| crystal | system | method | remark | result |
|---|---|---|---|---|
| wurtzite GaN with Sr on 4.17% of the cation sites and Zr on 4.17% of the cation sites | stress-free, one quasi-random Ga44Sr2Zr2N48 cell | r2SCAN | the same calculation in r2SCAN+rVV10 missed its lab check | optical permittivity perpendicular to c 5.61; optical permittivity along c 5.79 |
| fluorinated α-Al2O3(0001), with 15.3 bridging F per nm², after replacing 0.7 O per nm² by 2 F each | reaction O(surface) + F2(g) → 2 F(surface) + 1/2 O2(g), 1.37 nm² cell | rev-vdW-DF2//r2SCAN+rVV10 | not checked against measurements; a rebuilt layer, which a real surface needn't reach | mean reaction energy (from zero up to this coverage) -3.15 eV |
| gaseous CuCl(PH3) | name: chloro(phosphine)copper | ωB97X-D3(BJ) | - | Hirshfeld charge on the Cu atom 0.26 e; Hirshfeld charge on the Cl atom -0.46 e; Hirshfeld charge on the phosphine ligand 0.20 e |
| the reaction TiBr4(g) + 7/6 Al(CH3)3(g) → TiAl(s) + 1/6 AlBr3(g) + 7/2 CH3Br(g) | - | optB88-vdW//rev-vdW-DF2 | this method missed its lab check, putting depositions too far uphill | electronic reaction energy 4.21 eV; reaction free energy with each gas at 1 bar (200 °C) 3.65 eV; reaction free energy with each gas at 1 bar (300 °C) 3.53 eV; reaction free energy with each gas at 1 bar (400 °C) 3.41 eV |
| cleavage of the Si–H bond in the SiGe cluster model Si(GeH3)(OH)2-H by aqueous F⁻ | 3 further explicit waters, etchant at 1 mol/L, an alternative to the lowest path found, associative path | DLPNO-CCSD(T)/CBS//B3LYP-D4 plus ωB97M-V/SMD solvation | this method missed its lab check | Gibbs energy barrier at 25 °C (largest rise from the reactants or any minimum reached first) 86.1 kJ/mol |
| OH-terminated amorphous HfO2 (6.7 OH nm⁻²) | reaction O-H* + HfCp2Cl2 → O-Hf(C5H5)Cl2* + CpH (HfCp2Cl2 = dichlorobis(cyclopentadienyl)hafnium) at a full inhibitor layer of bis(dimethylamino)dimethylsilane (bound by SiMe2(NMe2)2 + H* → SiC4H12N* + C2H7N; 1.7 per nm²), less one molecule per cell,, 1.19 nm² cell | optB88-vdW//r2SCAN+rVV10 | not checked against measurements; from a constrained structure, not a true saddle; one patch of a glass that a learned potential made | transition-state energy (relative to the separated reactants) 0.71 eV; activation barrier (from the adsorbed state) 2.26 eV; shift of the transition-state energy by the inhibitor (inhibited less uninhibited surface, each at its best site) 1.44 eV |
| the first intermediate in the aqueous cleavage of the Si-N bond of Si(NH2)F2-NHSiH3 (a cluster model of silicon nitride) by HF2⁻ | 3 further explicit waters, etchant at 1 mol/L, associative path; at this point: adduct | ωB97M-V/SMD//B3LYP-D4 | - | Si-N Wiberg bond order (bond to the leaving group) 0.75; intrinsic atomic orbital charge on the central Si 1.93 e; intrinsic atomic orbital charge on the leaving N -1.18 e |
| the reaction CH2C(C)CH* → CH2CC* + CH* on Ru/Si-terminated CsCl-type RuSi(110) | - | harmonic transition-state theory on RPBE//rev-vdW-DF2 | - | log10 of the forward rate constant in s⁻¹ (200 °C) 6.5; log10 of the forward rate constant in s⁻¹ (300 °C) 7.8; log10 of the forward rate constant in s⁻¹ (400 °C) 8.8; log10 of the backward rate constant in s⁻¹ (300 °C, per site at unit coverages) 6.4 |